First-principles data

Task: estimate the PET-OMat-S (machine-learned potential) result for an Ag_Te× center (site 2 of 2) in Ag5BiTe6 (space group C2/m, no. 12) (pure-element reservoirs, 36-atom supercell).
Answer: energy of formation 0.71 eV